First-principles data

B1-phase Zn0.67Mg0.33O with Hf occupying 4.17% of the cation sites and 4.17% of the cation sites vacant for charge compensation, unstressed, disorder represented by a single Zn28Mg16Hf2O48 quasirandom cell; HSE06 on r2SCAN+rVV10 geometries (remark: this method missed its lab check); computed band gap (counting any defect levels) 3.72 eV
anatase (TiO2), zinc-on-titanium substitution (Zn_Ti), N↑ − N↓ equivalent to 1 μB at q = +1 and 0 μB at q = 0; DD-r2SCAN (remark: the same atoms are lower as another defect; such values missed their lab check); vertical emission energy for radiative capture of an electron by the defect in charge state +1 1.34 eV